Calculated properties

isotropic Eliashberg theory in r2SCAN run on TiBi2 (space group Fddd) finished: isotropic Eliashberg Tc = 0.0 K
r2SCAN run on delafossite AuAlO2 (space group R-3m) finished: net magnetic moment μ = 0.00 μB/atom
PBEsol run on PdPtCd2 (space group P4/mmm) finished: electron-phonon resistivity at 300 K = 3.4 μΩ·cm
r2SCAN with the coupling to phonons run on LaCd2 (space group P6/mmm) finished: Sommerfeld constant γ from r2SCAN = 9.93 mJ/(mol K²)